First-principles data

Task: estimate the DFT-r2SCAN result for a Ga atom (bonded to 4 O; 3.95 Å from the defect) at an O vacancy holding one H (charge +1; as H on metal; the missing O was bonded to 1 Ga and 2 Zn; nearest metals Zn at 1.9 Å, Zn at 2.1 Å, Ga at 2.1 Å, Zn at 2.8 Å and In at 3.3 Å) in InGaZnO₄ with an amorphous structure (remark: such values missed their lab check; a learned potential made the glass; includes a lasting rearrangement of the glass).
Answer: ⁷¹Ga NMR quadrupolar coupling parameter C_Q -14.2 MHz and EFG asymmetry parameter η 0.87